Task: estimate the hybrid DFT (HSE06) result for a substitutional nickel impurity at the hafnium site in monoclinic HfO2 (space group P21/c, monoclinic) (charge +2, spin 1, about C1 symmetry, nucleus: Hf with 7 O at 2.02 to 2.33 Å, 2.33 Å from the atom with the most spin) (remark: hardly checked against measurements for such a metal; a lower, rearranged state exists; the isotropic part lacks core polarization).
Answer: principal component of A(¹⁷⁷Hf) with the smallest absolute value -12.9 MHz, ¹⁷⁷Hf A-tensor eigenvalue of intermediate magnitude -13.9 MHz and largest-magnitude principal value of the ¹⁷⁷Hf hyperfine tensor -14.8 MHz